DFT results

## (010) K2TlBr3 surface (No. 71), thickness t = 16.3 Å
DFT (LDA) results
electron affinity χ: 2.27 eV

## CrGaSe3 (No. 11), free-standing 2D crystal, 1-layer-thick film
HISS results
electron affinity χ: 4.51 eV

## (11-20) SrBi2O6 surface (No. 162), thickness t = 8.4 Å
DFT-r2SCAN results
electron affinity χ: 6.05 eV

## (010) CuGeNO surface (No. 26), thickness t = 13.5 Å
DFT-r2SCAN results
electron affinity χ: 4.76 eV

## Bi2Sb2S3Te3, free-standing 2D crystal
DFT-HSE06 results
electron affinity χ: 4.55 eV

## (010) ordered Ge0.75Si0.25 surface (No. 25), 13.0 Å layer with hydrogen surface passivation
DFT-r2SCAN results
electron affinity χ: 3.68 eV

## (010) CaYO2Cl surface (No. 12), thickness t = 5.9 Å
r²SCAN+D3(BJ)-ATM results
electron affinity χ: 1.22 eV

## (010) magnesium telluride surface (No. 59), thickness t = 7.0 Å
SCAN+rVV10 results
electron affinity χ: 3.19 eV

## LaPtI, tellurium at the iodine position in a sheet, substitution level 1/8
MGGAC results
remark: doubtful
electron affinity χ: 4.91 eV

## InSbSe3, neutral Se vacancy (next to 3 In and 3 Sb) in a sheet, 20-atom cell
mBEEF results
electron affinity χ: 4.78 eV

## Cu2HgSiSe2Te2 (Fmm2), (110) surface, 11.8 Å film
DFT-PBEsol results
electron affinity χ: 4.96 eV

## (10-10) Li4BaBi2 surface (No. 166), thickness t = 7.0 Å
HSE12 results
remark: doubtful: the cells may differ in a second way, such as a distortion that only some of them made, so their differences needn't come from the stated change
electron affinity χ: 2.80 eV

## arsenic selenide (No. 12), free-standing 2D crystal, thickness of 2 layers
PBEsol+D3 results
electron affinity χ: 4.51 eV

## Rb2NiH4, (100) slab, thickness: approx. 9 Å, indexing: ordered cell, substitution: F for outermost H
HSE12 results
electron affinity χ: 1.67 eV

## ordered W0.5Mo0.5S2 (No. 35), free-standing 2D crystal, thickness of 4 layers
r²SCAN+D3(BJ) results
electron affinity χ: 4.25 eV

## (11-20) BaSbAsO6 surface (No. 149), thickness t = 5.1 Å
BEEF-vdW results
electron affinity χ: 4.62 eV

## (11-20) Cs3K2AuAs2 surface (No. 166), thickness t = 8.9 Å
HISS results
electron affinity χ: 1.88 eV

## (10-10) RbVBr3 surface (No. 194), thickness t = 12.7 Å
DFT-r2SCAN results
electron affinity χ: 1.90 eV

## SnBiSe3 (P21/m), (010) surface, 8.1 Å film
MS1 results
electron affinity χ: 4.03 eV

## InGa3TeSe3 (No. 8), free-standing 2D crystal, 1-layer-thick film
HISS results
remark: doubtful
electron affinity χ: 3.86 eV

## CuC4N2H4Cl2, mercury at the copper position in a sheet, substitution level 1/4
DFT-HSE06 results
electron affinity χ: 3.92 eV

## (010) Ca2O2Cl3 surface (No. 12), thickness t = 8.0 Å
DFT-PBEsol results
electron affinity χ: 6.12 eV

## (100) AgZn2BO4 surface (No. 121), thickness t = 9.5 Å
DFT-r2SCAN results
electron affinity χ: 5.49 eV

## (010) cobalt pyrophosphate surface (No. 14), thickness t = 9.7 Å
r²SCAN+rVV10 results
remark: not the ground state
electron affinity χ: 4.67 eV